Calculated properties

When C24H24O2S6 in P-1 is calculated with r2SCAN+rVV10, the average Bader charge of C is 0.01 e, the average Bader charge of H is 0.04 e, the average Bader charge of O is -1.19 e and the average Bader charge of S is 0.19 e.